DFT results

In₉As₂₉Sb₁₀Se₅₂ glass by r2SCAN with HSE06's shift (remark: a learned potential made the glass; this method failed a lab check: Tauc gap, between like materials) => calculated Tauc band gap 1.272 eV